First-principles data

At the r2SCAN+rVV10 level, electron self-trapping in Ba3Sn2P4 (P21/c) (remark: no self-trapped carrier was found) shows an E_ST of 0.00 eV.
At the DFT (r2SCAN) level, a self-localized hole in SrNiF6 (R-3m) shows an E_ST of 0.66 eV, an E_t − E_v of 1.48 eV, an energy cost of the lattice distortion of 0.82 eV and a hopping activation energy E_a of 0.06 eV.
At the DFT (r2SCAN) level, electron self-trapping in Cu2CdSiS4 (Pmn21) (remark: no self-trapped carrier was found) shows an E_ST of 0.00 eV.
At the DFT (r2SCAN) level, electron self-trapping in anorthite (CAS2) (P-1) (remark: no self-trapped carrier was found) shows an E_ST of 0.00 eV.
According to DFT (r2SCAN), electron self-trapping in TiFeIrAl (F-43m) (remark: no self-trapped carrier was found) has an E_ST of 0.00 eV.
According to r2SCAN+rVV10, electron self-trapping in K2ThSeS2 (C2/m) has an E_ST of 0.09 eV, a level position below the CBM of 0.60 eV and an energy cost of the lattice distortion of 0.51 eV.
According to r2SCAN+rVV10, electron self-trapping in C20H14N2O2 (P-1) (remark: no self-trapped carrier was found) has an E_ST of 0.00 eV.
According to DFT (r2SCAN), a self-localized hole in LaPdSbO6 (P312) has an E_ST of 0.40 eV, an E_t − E_v of 1.02 eV, an energy cost of the lattice distortion of 0.62 eV and a hopping activation energy E_a of 0.04 eV.